Computed values

P on Si's site with added H near the interface of nitrided SiO2 on 4H-SiC(11-20), d = 2.2 Å into 4H-SiC from interface 1 / r²SCAN (remark: one site in one model; its depth differs with its charge; not checked against measurements) / binding energy (positive if bound) relative to interstitial H 6.8 Å into the 4H-SiC, Fermi level at the VBM of 4H-SiC: 1.66 eV / dissociation energy to interstitial H 6.8 Å inside the 4H-SiC, Fermi level at the middle of the 4H-SiC band gap: 1.66 eV / ΔE_b (positive if bound) with respect to H_i 6.8 Å deep in the 4H-SiC, E_F = E_CBM(4H-SiC): 0.89 eV